r²SCAN+rVV10 gives BaSnWO6 in P312 an orientationally averaged effective hole mass (harmonic average) of 1.928 m0.

PET-OMat-S (machine-learned potential) predicts that Sr3Al2As3P in C2, no. 5 (uniaxial [100] strain of +1.2%) (remark: without LO-TO splitting) has an ω_max(Γ) of 377 cm-1.

hybrid DFT (HSE06) gives GeSi4C5 in I-4m2 (on the lattice of SnSi4C5) a calculated E_g (direct) of 2.521 eV.

HISS gives Ba3SrAsBiO in Imm2, no. 44 an orientationally averaged effective hole mass (harmonic average) of 0.296 m0, an arithmetic mean of the Voigt and Reuss shear moduli of 23.34 GPa, a VRH-averaged elastic modulus E of 58.29 GPa, a max. Γ phonon freq. (computed cell) of 285.1 cm-1, a mixing enthalpy with respect to I4mm Sr4AsBiO and I4mm Ba4AsBiO of -11.87 meV atom⁻¹ and a polycrystalline Poisson's ratio ν (Hill average) of 0.248.

DFT-PBEsol gives BaInSiH in P3m1, no. 156 (remark: doubtful: two programs disagree under PBEsol) an orientationally averaged effective hole mass (harmonic average) of 0.509 m0.

GFN1-xTB (tight binding) predicts that Ga3AlNAs3 in Pm, no. 6 has a cell volume per atom of 20.3 Å³/atom.

PET-OMat-S (machine-learned potential) gives CsRbZnSe in F-43m, no. 216 a bulk modulus B_0 of 13 GPa.

DFT-PBEsol predicts that cubic perovskite CaFeO3 in Pm-3m, no. 221 (remark: without LO-TO splitting) has an ω_max(Γ) of 621 cm-1.